First-principles data

- MoSn2S2Se4 [C2/m]: DFT (LDA) net magnetization 0.09 μB/atom
- Pt2Cu2Mn [R-3m], at the lattice parameters of Pt2Cu2Al: HISS net magnetization 0.92 μB/atom
- lead iron tantalate [P4/mmm], (110) plane strained biaxially by -3.6%, remaining dimensions unchanged: DFT-r2SCAN (remark: not the ground state) net magnetization 0.47 μB/atom
- SmSF [P4/nmm], at 12 GPa: DFT-HSE06 net magnetization 1.67 μB/atom
- FePdS2 [P-6m2]: DFT-HSE06 net magnetization 0.74 μB/atom
- MnFeAu4Ga2 [P4/mmm], at the lattice parameters of MnFePt4Ga2: HISS net magnetization 1.00 μB/atom
- Fe5Ge [P-3m1], at the lattice parameters of Fe5Sn: DFT-PBEsol net magnetization 1.91 μB/atom
- Zr2CrWN4 [C2/m], at the lattice parameters of Zr2TiWN4: DFT-PBEsol net magnetization 0.31 μB/atom
- 1T-Li2NiO2, ↑↑ spin arrangement: DFT-HSE06 net magnetization 0.40 μB/atom
- CrRhNi6 [Fmmm]: DFT-PBEsol net magnetization 0.00 μB/atom
- CrPt5 [P4/mmm], (001) in-plane biaxial strain of +0.5%: DFT-PBEsol net magnetization 0.09 μB/atom
- trimanganese silicide [Fm-3m]: DFT-PBEsol (remark: doubtful) net magnetization 0.27 μB/atom
- Fe5GaCd2 [P4/mmm], at the lattice parameters of Fe5GaAl2: DFT-PBEsol net magnetization 1.10 μB/atom
- VPt7 [Fm-3m]: WC (remark: doubtful) net magnetization 0.16 μB/atom
- Sc3CoAg2 [P4/mmm]: DFT-PBEsol net magnetization 0.07 μB/atom
- CaVB3O7 [Cmme]: DFT-r2SCAN net magnetization 0.00 μB/atom